freestanding (010)-oriented Hf0.5Zr0.5O2 thin film 8 cation layers thick, cut from the ferroelectric orthorhombic Pca2_1 phase, polar axis c, Hf and Zr in alternate planes, in-plane lattice relaxed, with areas as cut, bare by r2SCAN+rVV10 (remark: not checked against measurements) → polar displacement at the film centre normalised to bulk, projected on the bulk polarisation direction 104 %, in-plane polar displacement of cations relative to anions at the film centre (magnitude) 0.300 Å, magnitude of the relative cation–anion displacement along the surface normal in the middle of the slab 0.000 Å
freestanding (111)-oriented HfO2 thin film 8 cation layers thick, cut from the ferroelectric orthorhombic Pca2_1 phase, polar axis: c, surface substitution: one O by 2 F, substitutions per face: 4, cell area: 45 Å² by r2SCAN+rVV10 (remark: not checked against measurements) → polar displacement at the film centre normalised to bulk, projected on the bulk polarisation direction 77 %, in-plane polar displacement of cations relative to anions at the film centre (magnitude) 0.225 Å, mid-film polar displacement δz (cations relative to anions, z toward the positive face) 0.066 Å
freestanding (011)-oriented ZrO2 thin film 8 cation layers thick, cut from the ferroelectric orthorhombic Pca2_1 phase, P ∥ c, 3 × (O → NH) per face, 38 Å² cell by r2SCAN+rVV10 (remark: not checked against measurements; it may have no barrier to the lower form; only metastable) → polar displacement at the film centre normalised to bulk, projected on the bulk polarisation direction 36 %, in-plane polar displacement of cations relative to anions at the film centre (magnitude) 0.107 Å, mid-film polar displacement δz (cations relative to anions, z toward the positive face) 0.041 Å
unsupported w-AlN(10-10) film (P6_3mc, 8 cation layers), zero adsorbate coverage by r2SCAN+rVV10 (remark: not checked against measurements) → polar displacement at the film centre normalised to bulk, projected on the bulk polarisation direction 100 %, in-plane polar displacement of cations relative to anions at the film centre (magnitude) 0.589 Å, magnitude of the relative cation–anion displacement along the surface normal in the middle of the slab 0.000 Å